{"formula": "D0a TiCu3", "case": "-1.5% axial strain in the [100] direction", "xc": "PET-OMAD-S (machine-learned potential)", "volume [Å³ per atom]": 12}
{"formula": "ScTa5", "sg": "Cmmm, No. 65", "xc": "PET-MAD-S 1.6 (machine-learned potential)", "volume [Å³ per atom]": 19}